Computed values

formula  system  functional  remark  adatom binding energy E_b, free-atom reference (positive = bound) [eV]
a single Pd adatom on Al(111)  unreacted with the surface  RPBE  the same calculation in r2SCAN+rVV10 missed its lab check  3.71
a single Zn adatom on TiN(111), with a full layer of O in the places of the next N  unreacted with the surface  PBEsol  the same calculation in r2SCAN+rVV10 missed its lab check; an idealized termination  0.06
single Ag adatom on hydroxylated monoclinic HfO2(-111), with 2.3 terminal OH and 2.3 bridging OH per nm²  adsorbed without reacting with the surface  PBEsol  the same calculation in r2SCAN+rVV10 missed its lab check  0.65
a single Co adatom on Mo(110), with half a layer of O in threefold hollows (2×1)  including any reaction with the surface  RPBE  the same calculation in r2SCAN+rVV10 missed its lab check; it reacts with the surface, and a lower structure may well be missing  2.84
isolated Sn atom adsorbed on the basal plane of single-layer 1T-PtSe2  adsorbed without reacting with the surface  HSE06+D3(BJ)//r²SCAN+rVV10  the same calculation in r2SCAN+rVV10 missed its lab check  1.67
single Sn adatom on clean Ge(100)-p(2×2) with buckled dimers  adsorbed without reacting with the surface  PBEsol  the same calculation in r2SCAN+rVV10 missed its lab check; the program warned about an electronic state  3.29
magnesium adatom on platinum (111)  adsorbed without reacting with the surface  r²SCAN+rVV10  this method missed its lab check; the program warned about an electronic state  3.51
isolated Ti adatom on H-passivated Si(111) with one H per top-layer Si atom  including reactive configurations with the surface  rev-vdW-DF2  the same calculation in r2SCAN+rVV10 missed its lab check; it reacts with the surface, and a lower structure may well be missing  3.37
single Re adatom on clean GaAs(110)  adsorbed without reacting with the surface  r²SCAN+rVV10  this method missed its lab check  3.83
isolated Sb atom adsorbed on the basal plane of single-layer 1T-SnS2  adsorbed without reacting with the surface  HSE06+D3(BJ)//r²SCAN+rVV10  the same calculation in r2SCAN+rVV10 missed its lab check  0.85
a single Al adatom on W(110), with half a layer of O in threefold hollows (2×1)  including any reaction with the surface  PBEsol  the same calculation in r2SCAN+rVV10 missed its lab check; it reacts with the surface, and a lower structure may well be missing  3.41
single Au adatom on clean RuAl(110)  adsorbed without reacting with the surface  PBEsol  the same calculation in r2SCAN+rVV10 missed its lab check  3.62
single W adatom on α-cristobalite SiO2(101) with 2.4 OSiMe3 and 2.4 OH per nm²  adsorbed without reacting with the surface  rev-vdW-DF2  the same calculation in r2SCAN+rVV10 missed its lab check; may include a change of the surface itself; an atom lies within the surface; rests on an intact structure that is metastable against reacting with the surface  0.48
single Re adatom on clean MgO(100)  adsorbed without reacting with the surface  PBEsol  the same calculation in r2SCAN+rVV10 missed its lab check  1.24
a single Fe adatom on bare InP(110)  including any reaction with the surface  PBEsol  the same calculation in r2SCAN+rVV10 missed its lab check; an atom lies within the surface; it reacts with the surface, and a lower structure may well be missing  4.29
single Mg atom adsorbed on the pristine β-Si3N4(0001) surface  adsorbed without reacting with the surface  HSE06+D3(BJ)//r²SCAN+rVV10  the same calculation in r2SCAN+rVV10 missed its lab check; the intact adatom is only metastable; the surface is metastable, as it has a lower form  3.50
palladium adatom on titanium (0001)  adsorbed without reacting with the surface  RPBE  the same calculation in r2SCAN+rVV10 missed its lab check; the slab's magnetism may be an artefact  4.23
magnesium adatom on ruthenium (0001)  adsorbed without reacting with the surface  RPBE  the same calculation in r2SCAN+rVV10 missed its lab check  1.97
a single Mn adatom on Cu(100)  unreacted with the surface  r²SCAN+rVV10  this method missed its lab check  2.82
single W adatom on bare Si0.5Ge0.5(100), with buckled dimers (p(2×2))  including reactive configurations with the surface  PBEsol  the same calculation in r2SCAN+rVV10 missed its lab check; may include a change of the surface itself; it reacts with the surface, and a lower structure may well be missing  6.42
single Nb adatom on a WS2 monolayer  adsorbed without reacting with the surface  HSE06+D3(BJ)//r²SCAN+rVV10  the same calculation in r2SCAN+rVV10 missed its lab check; the intact adatom is only metastable  2.28